First-principles data

## trigonal Cu6 S3 Se1 Te2 [P3m1]
PET-OMat-S (machine-learned potential) results
shear modulus (Hill average): 11.19 GPa
Young's modulus (Hill average): 31.88 GPa
elastic constant C11: 79.98 GPa
elastic constant C12: 63.89 GPa
elastic constant C13: 60.07 GPa
elastic constant C33: 110.9 GPa